Simulation summary

Ir2CaO6 [P-31m]
functional: DFT (r2SCAN)
magnetic moment: 0.4 Bohr magnetons per atom

YZrIr2Al [I-4m2], +2.4% uniaxial strain along [001]
functional: DFT (r2SCAN)
volume per atom: 20 Å^3/atom

AlGaNbTi [Pmmm], biaxial ε_∥ = -2%, (100) plane
functional: DFT (r2SCAN)
volume per atom: 16 Å^3/atom

In2ScN3 [P-3m1], biaxial ε_∥ = -0.75%, (0001) plane
functional: DFT (PBEsol)
volume per atom: 12 Å^3/atom